Calculated properties

At the hybrid DFT (HSE06) level, LuCuTeSe (space group P3m1) shows a calculated E_gap of 1.61 eV. At the hybrid DFT (HSE06) level, potassium tetrathiovanadate (K3VS4) (space group Cmc2_1, #36) shows a calculated E_gap of 2.54 eV. According to DFT (r2SCAN), LiHfIrSn (space group F-43m) has a calculated E_gap of 0.00 eV. According to an optimally tuned hybrid with spin-orbit coupling, AgRhP2Se6 (space group P-31c, #163) has a calculated E_gap of 1.56 eV. According to GW (G0W0@r2SCAN), KInS2 (space group R-3m, #166) (start: r²SCAN) has a calculated E_gap of 3.25 eV. At the hybrid DFT (HSE06) level, CsPdPtSe3 (space group C2/m, #12) shows a calculated E_gap of 1.82 eV. At the DFT (r2SCAN) level, Mn2RuP2 (space group P4_2/nmc, #137) shows a calculated E_gap of 0.00 eV. According to DFT (r2SCAN), Al2Si4O11 (space group P1, #1) has a calculated E_gap of 6.57 eV. At the hybrid DFT (HSE06) level, Li3Nd2ErSe2S4 (space group P-3m1, #164) (remark: 4f levels left out) shows a calculated E_gap of 2.29 eV. At the DFT (r2SCAN) level, CsMg2Zn2P3 (space group P4/mmm, #123) shows a calculated E_gap of 0.00 eV. At the r2SCAN+rVV10 level, TlCaI3 (space group Pnma) shows a calculated E_gap of 3.22 eV. At the r2SCAN+U level, Co4Fe5Ga3O16 (space group Pm, #6) shows a calculated E_gap of 0.95 eV. According to r2SCAN+rVV10, lanthanum monotelluride (LaTe) (space group P6_3/mmc, #194) has a calculated E_gap of 0.00 eV. Measurements on LaTe (NaCl type, Fm-3m) find a band gap of 0 eV (a metal, no gap). At the hybrid DFT (HSE06) level, InAl4As5 (space group C2, #5) shows a calculated E_gap of 2.04 eV. According to DFT (r2SCAN), Hf2Be4O (space group P-6m2, #187) has a calculated E_gap of 0.00 eV. At the DFT-PBE level, Ba2Mg17 (space group R-3m, #166) shows a calculated E_gap of 0.00 eV. According to hybrid DFT (HSE06), cesium strontium iodide (CsSrI3) (space group Cmcm, #63) has a calculated E_gap of 4.77 eV. According to r2SCAN+rVV10, Rb2CuGaBr6 (space group I4/m, #87) has a calculated E_gap of 0.00 eV. At the hybrid DFT (HSE06) level, sodium lutetium sulfide (NaLuS2) (space group R-3m, #166) shows a calculated E_gap of 3.28 eV. At the DFT (r2SCAN) level, TaCo2Ir (space group I4/mmm, #139) shows a calculated E_gap of 0.00 eV. According to DFT (r2SCAN), HfVF6 (space group Fm-3m, #225) has a calculated E_gap of 2.46 eV. According to DFT (r2SCAN), TlTaCl6 (space group F-43m, #216) (without spin polarization) has a calculated E_gap of 2.97 eV. At the r2SCANh level, titanium dioxide(B) (space group C2/m, #12) shows a calculated E_gap of 3.99 eV. Measurements on it find a band gap of 3.0 eV (TiO2 (B), n-type). At the hybrid DFT (HSE06) level, HBr2 (space group P-1) shows a calculated E_gap of 3.39 eV.